We ran MACE-MPA-0 (machine-learned potential) on MoNiAs (P-62m) and found that its C44 is 75.31 GPa, its isotropic Poisson ratio (VRH) is 0.373, its aggregate compressional wave velocity VP is 5.924 km s⁻¹, its transverse elastic wave velocity in the polycrystal is 2.666 km s⁻¹ and its elastic-constant Debye temperature TD is 376.8 K.

When ordered Cd0.2Hg0.8Se (I-4) is calculated with PBEsol, the C44 is 22.16 GPa, the isotropic Poisson ratio (VRH) is 0.371, the aggregate compressional wave velocity VP is 3.061 km s⁻¹, the transverse elastic wave velocity in the polycrystal is 1.386 km s⁻¹ and the elastic-constant Debye temperature TD is 152.0 K.

We ran MACE-MPA-0 (machine-learned potential) on LiAgCaPbBr6 (R3) and found that its C44 is 5.68 GPa, its highest phonon frequency at q = 0 for the cell used in the calculation is 203.3 cm⁻¹, its Li2CaPbBr6–Ag2CaPbBr6 mixing energy (R3 endmembers as reference) is 2.754 meV atom⁻¹, its isotropic Poisson ratio (VRH) is 0.383, its aggregate compressional wave velocity VP is 2.596 km s⁻¹ and its transverse elastic wave velocity in the polycrystal is 1.130 km s⁻¹.

We ran MACE-MPA-0 (machine-learned potential) on Rh3Cu (P4/mmm) and found that its C44 is 136.4 GPa, its isotropic Poisson ratio (VRH) is 0.297, its aggregate compressional wave velocity VP is 5.571 km s⁻¹, its transverse elastic wave velocity in the polycrystal is 2.994 km s⁻¹ and its elastic-constant Debye temperature TD is 416.4 K.

We ran MACE-MPA-0 (machine-learned potential) on Co5Al4Ge (P4/mmm) and found that its C44 is 124.1 GPa, its isotropic Poisson ratio (VRH) is 0.276, its aggregate compressional wave velocity VP is 6.940 km s⁻¹, its transverse elastic wave velocity in the polycrystal is 3.859 km s⁻¹ and its elastic-constant Debye temperature TD is 565.0 K.

We ran PBEsol on KGaSe2 (I-42d) and found that its C44 is 13.37 GPa.

When Sr4Sb2O (I4mm) is calculated with SevenNet-0+D3(BJ) (machine-learned potential) (remark: doubtful), the C44 is 13.44 GPa, the isotropic Poisson ratio (VRH) is 0.310, the aggregate compressional wave velocity VP is 3.838 km s⁻¹, the transverse elastic wave velocity in the polycrystal is 2.015 km s⁻¹ and the elastic-constant Debye temperature TD is 216.7 K.

When ordered In0.4Ga0.2Al0.4Sb (R3m) is calculated with PET-OMat-S (machine-learned potential), the C44 is 20.35 GPa, the isotropic Poisson ratio (VRH) is 0.272, the empirical Vickers hardness estimate is 3.401 GPa, the aggregate compressional wave velocity VP is 3.835 km s⁻¹, the transverse elastic wave velocity in the polycrystal is 2.145 km s⁻¹ and the elastic-constant Debye temperature TD is 222.4 K.